According to HSE06@PBE, high quartz (SiO<sub>2</sub>) has a calculated band gap of 7.45 eV. In the lab, SiO2 (phase not stated) shows a band gap of 9.0 eV (indirect).
According to GGA-PBEsol, ordered Sc<sub>0.8</sub>Ga<sub>0.2</sub>N (Immm) (at the lattice parameters of Sc<sub>4</sub>InN<sub>5</sub>) has a transverse wave speed c<sub>T</sub> in a polycrystalline solid of 5.046 km/s and a Debye temperature from elastic wave velocities of 737.5 K.